Computed values

r2SCAN meta-GGA run on Zr4PdHg [P4/mmm] (remark: without LO-TO splitting) finished: top zone-centre optical mode = 214 cm-1
DFT-LDA run on NaSrZnBi [F4̄3m], on the lattice of NaSrHgBi (remark: without LO-TO splitting) finished: top zone-centre optical mode = 147 cm-1
GGA-PBEsol run on SnGeSi₄ [P3m1] (remark: without LO-TO splitting) finished: top zone-centre optical mode = 479 cm-1
GGA-PBEsol run on MgNaAgSnS₄ [I4̄], +2.4% uniaxial strain along [001], other dimensions held (remark: without LO-TO splitting) finished: top zone-centre optical mode = 334 cm-1
GGA-PBEsol run on Cu2Sb-type MnAlGe [P4/nmm] (remark: without LO-TO splitting) finished: top zone-centre optical mode = 337 cm-1
GGA-PBEsol run on GaAl4N5 [I4/m], at 4 GPa (remark: without LO-TO splitting) finished: top zone-centre optical mode = 701 cm-1
GGA-PBEsol run on BeZn₂S₃ [Imm2], at 3 GPa (remark: without LO-TO splitting) finished: top zone-centre optical mode = 572 cm-1
r2SCAN meta-GGA run on Ti₄As₅ [I4/m] (remark: without LO-TO splitting) finished: top zone-centre optical mode = 272 cm-1
Hartree-Fock run on ordered Mg₀.₂₅Zn₀.₂₅Cd₀.₂₅Hg₀.₂₅Se [I4̄] (remark: without LO-TO splitting) finished: top zone-centre optical mode = 262 cm-1
HSE06 hybrid DFT run on K₂LiSb [R3m] (remark: without LO-TO splitting) finished: top zone-centre optical mode = 249 cm-1
r2SCAN+D3(BJ) run on HfSnSe₂Te₂ [C2/m], +1% biaxial strain in the (100) plane (remark: doubtful: it relaxed to a cell whose proportions differ from the given one's by over 8%; without LO-TO splitting) finished: top zone-centre optical mode = 199 cm-1
AM05 run on YAg [Cmcm] (remark: without LO-TO splitting) finished: top zone-centre optical mode = 160 cm-1